Computed values

At the r²SCAN level, a neutral Sn-on-Au antisite in TiAu2Sn in P4/mmm (32-atom cell, from the pure elements) shows a formation energy of 0.22 eV.

At the optB86b-vdW level, La2Pd3AgP4 in P-4m2 shows a density of states within about 0.4 eV of the Fermi level of 0.341 states/eV per atom.

At the r²SCAN level, a 2D slab of cobalt(II) selenide in R3̄m (2-layer-thick film) shows a work function of 4.49 eV.

At the HSE level, the (001) surface of TiGe in Cmcm (12.8 Å film) shows a work function of 3.94 eV.

According to HSE, orthorhombic YPdAl(001) (15.3 Å thick film) has a work function of 3.22 eV.

According to GGA-PBEsol, TbPt₂In(101̄0) in P6₃/mmc (3.9 Å thick film) has a surface energy of 1.74 J/m2.

According to WC, Cd3HgSe3S in Amm2 has an energy of mixing from Cd3HgS4 and Cd3HgSe4 in the Amm2 structure of 5.080 meV/atom.

At the GGA-PBEsol level, MgS in Cmc21 shows a calculated band gap of 3.31 eV.

According to PET-MAD-S 1.6 (machine-learned potential), Ca₂RhGeSn in C2/m has a volume of 23.6 Å³/atom.

According to r²SCAN, an iodine atom occupying a sulfur lattice site (site 2 of 3) in ordered Mg₀.₂Cd₀.₈S in I4̄m2 (1 of 15 replaced) has a calculated widest gap near the Fermi level of 1.813 eV and a calculated gap between filled and empty levels of 0.000 eV.

According to GGA-PBEsol, a ruthenium atom occupying an iridium lattice site in Mn₂IrCo₂PtAl₂ in P4̄m2 (1 of 4 replaced) has a substitution energy of 0.55 eV.

According to BEEF-vdW, Pt substituting for Sn in A15 Nb3Sn in Pm-3n (1 in 8) has a density of states within about 0.4 eV of the Fermi level of 1.109 states/eV per atom.

At the HSE level, a neutral Se vacancy (site 2 of 2) in Cd3SeTe2 in Cm (36-atom cell, from the pure elements) (remark: doubtful: it includes the strain energy of another functional's geometry) shows a formation energy of 3.16 eV.

According to SCAN+rVV10, an arsenic atom occupying a silicon lattice site in GeSiC in I4̄m2 (1 of 10 replaced) (remark: doubtful: it includes the strain energy of another functional's geometry) has a substitution energy of 1.37 eV.

According to GGA-PBEsol, a 2D slab of ordered In₀.₇₅Ga₀.₂₅Te₀.₁₂₅Se₀.₈₇₅ (remark: doubtful) has an electron affinity of 4.21 eV.

At the GGA-PBEsol level, a niobium atom occupying a cobalt lattice site in CsCl-type cobalt monosilicide in Pm3̄m (doped with 12.5% niobium) (remark: doubtful) shows a net spin moment of the cell of 1.799 μB and a largest spin moment on one atom of 0.333 μB.

At the GGA-PBEsol level, a 2D slab of Cu₂SnBr₆ shows an electron affinity of 5.45 eV.

At the r²SCAN level, Ga substituting for Sn (site 3 of 3) in SrSn5Te6 in C2/m (1 in 15) (remark: doubtful) shows a substitution energy of 0.35 eV.

At the WC level, a neutral Ag-on-Ni antisite (site 3 of 3) in La2Ni4AgP3 in P-4m2 (30-atom cell) shows a density of states within about 0.4 eV of the Fermi level of 0.545 states/eV per atom.

At the PBEsol+D3 level, Ga substituting for Si in MgLa2SiO6 in R-3 (1 in 4) (remark: doubtful: the moment doesn't fit the electron count, so bands are partly filled on this k-mesh) shows a net spin moment of the cell of 0.879 μB and a largest spin moment on one atom of 0.041 μB.

According to GGA-PBEsol, a slab cut parallel to the (110) plane of VNi (film thickness ~9 Å, {100}-oriented with respect to the parent cubic axes, Co in place of the outermost Ni) has a density of states within about 0.2 eV of the Fermi level of 1.312 states/eV per atom.

At the GGA-PBEsol level, a neutral titanium vacancy (11-fold site) in Ti₆AuAs₂ in P31m (supercell size: 27 atoms) (remark: doubtful: a label or description may not fit the structure that was computed) shows a density of states within about 0.4 eV of the Fermi level of 0.900 states/eV per atom.

According to HSE, a neutral S-on-Bi antisite (3-fold site) in a sheet of Bi2Sb2S3Se3 (30-atom cell) (remark: doubtful) has an ionization energy of 6.08 eV.

At the rev-vdW-DF2 level, a zinc atom occupying a copper lattice site in copper aluminate in I4₁/amd (1 of 4 replaced) shows a density of states within about 0.4 eV of the Fermi level of 0.388 states/eV per atom, a spin polarisation near the Fermi level of -71.18 %, a net spin moment of the cell of 3 μB and a largest spin moment on one atom of 0.630 μB.